Simulation summary

Compound  Symmetry  System  Theory  Remark  Electron effective mass [m_e]
Pb2ScTaO6  Pmm2  -  PBE  -  0.35
BaAl2SnO6  R32  at 2.5 GPa  PBEsol  doubtful: the gap is so narrow that the bands may be inverted  0.19
LiAlSbNbO6  Pm  -  PBEsol  doubtful  1.89
BaAl2B2O7  R32  -  revPBE+D3  -  0.56
CsO<sub>3</sub>Cl  Pmn2<sub>1</sub>  +4.5% isotropic strain within the (100) plane  LDA  -  1.36
ZrSiC<sub>2</sub>  R3m  -  AM05  -  0.50
YSc<sub>2</sub>Al<sub>3</sub>N<sub>6</sub>  C2/m  -2% isotropic strain within the (001) plane  r2SCAN  -  0.37
ordered Ge<sub>0.5</sub>Si<sub>0.5</sub>SSe  C2  C2 chemical order, 50% hetero-pairs  rSCAN  -  0.51
ordered Hf<sub>0.5</sub>Zr<sub>0.25</sub>Ti<sub>0.25</sub>O<sub>2</sub>  Cmmm  -  LAK  doubtful  1.38
fluorite ZrO<sub>2</sub>  -  -  PBEsol  -  0.76
Pb<sub>2</sub>AsTaO<sub>6</sub>  Amm2  -  LDA  -  0.42
ordered In<sub>0.5</sub>Ga<sub>0.5</sub>S<sub>0.25</sub>Se<sub>0.75</sub>  P3m1  +2% isotropic strain within the (0001) plane  PBE+D3(BJ)  doubtful: the gap is so narrow that the bands may be inverted  0.09